Simulation summary

Compound & Symmetry & Functional & Result \\
\hline
Fe$_5$Sb(PO$_4$)$_6$ & P1, No. 1 & r2SCAN+U & mean Bader basin volume V$_{Bader}$ of Fe 8.9 Å^3; mean Bader basin volume V$_{Bader}$ of Sb 8.7 Å^3; mean Bader basin volume V$_{Bader}$ of P 2.8 Å^3; mean Bader basin volume V$_{Bader}$ of O 15.3 Å^3 \\
Mg$_2$SbS & R-3m, No. 166 & DFT (r2SCAN) & mean Bader basin volume V$_{Bader}$ of Mg 6.2 Å^3; mean Bader basin volume V$_{Bader}$ of Sb 40.8 Å^3; mean Bader basin volume V$_{Bader}$ of S 31.6 Å^3 \\